Simulation summary

When B2 nickel monoaluminide (space group Pm-3m) (under uniaxial strain of +2% in the [110] direction) is calculated with r2SCAN meta-GGA, the density of states within about 0.2 eV of the Fermi level is 0.412 states/eV per atom, the mean Fermi velocity is 7.045 10⁵ m/s, the energy relative to the unstrained cell is 3.873 meV/atom and the uniaxial stress, positive in tension is 5.223 GPa.

When PtAl$_3$ (space group Pm-3m) is calculated with AM05+SOC, the density of states within about 0.2 eV of the Fermi level is 0.429 states/eV per atom and the mean Fermi velocity is 6.665 10⁵ m/s.

We ran DFT (PBEsol) on Zr2CO (space group R-3m) (at 4 GPa) and found that its density of states within about 0.2 eV of the Fermi level is 0.293 states/eV per atom, its mean Fermi velocity is 6.846 10⁵ m/s, its Drude plasma energy (mean over directions) is 6.157 eV, its Drude plasma energy (in the basal plane) is 6.951 eV, its Drude plasma energy (along c) is 4.133 eV and its resistivity times mean free path, ρλ (mean over directions) is 10.94 10⁻¹⁶ Ω m².

When TiVC$_2$ (space group R3m) is calculated with r2SCAN meta-GGA, the density of states within about 0.2 eV of the Fermi level is 0.584 states/eV per atom and the mean Fermi velocity is 2.438 10⁵ m/s.

When ScAl$_2$Si (space group I-4m2) is calculated with r2SCAN meta-GGA, the density of states within about 0.2 eV of the Fermi level is 0.322 states/eV per atom, the mean Fermi velocity is 6.743 10⁵ m/s, the Drude plasma energy (mean over directions) is 5.120 eV, the Drude plasma energy (in the basal plane) is 5.164 eV, the Drude plasma energy (along c) is 5.032 eV and the resistivity times mean free path, ρλ (mean over directions) is 14.31 10⁻¹⁶ Ω m².

When Ga$_3$Sn (space group Pm-3m) is calculated with DFT (PBEsol) (remark: doubtful), the density of states within about 0.2 eV of the Fermi level is 0.362 states/eV per atom and the mean Fermi velocity is 13.31 10⁵ m/s.

We ran HSE06+D3(BJ) on CrIrTe (space group Cmcm) ([010], [001] shear strain component = +1.2%) and found that its density of states within about 0.2 eV of the Fermi level is 0.224 states/eV per atom, its energy relative to the unstrained cell is 0.472 meV/atom and its shear stress is 0.713 GPa.

We ran DFT-LDA on RaCd2Sb2 (space group P-3m1) and found that its density of states within about 0.2 eV of the Fermi level is 0.059 states/eV per atom.

When NiSiP (space group F-43m) is calculated with MS2, the density of states within about 0.2 eV of the Fermi level is 0.571 states/eV per atom and the mean Fermi velocity is 5.282 10⁵ m/s.

When TiNbZn$_4$ (space group F-43m) is calculated with DFT (PBEsol), the density of states within about 0.2 eV of the Fermi level is 1.099 states/eV per atom.

We ran vdW-DF-C09 on Ba2ZnIn3 (space group Cm) and found that its density of states within about 0.2 eV of the Fermi level is 0.511 states/eV per atom.

When V$_2$Pt$_3$Zn (space group P4/mmm) is calculated with optB88-vdW, the density of states within about 0.2 eV of the Fermi level is 0.593 states/eV per atom.